Calculated properties

second transition state in the aqueous cleavage of the Zr-N bond of Zr(OH)3-NHZr(OH)3 (a cluster model of the oxidised surface of a nitride of Zr) by HF2⁻, 3 further explicit waters, etchant at 1 mol/L, a path on which the metal first binds the new group; at this point: Zr-F forms by B3LYP-D4/C-PCM => zirconium–nitrogen separation along the bond to the leaving group 2.293 Å, modulus of the imaginary frequency ω$_{i}$ 124 cm⁻¹, length of the forming Zr–F bond 2.970 Å, attack angle relative to the bond to the leaving group 94 °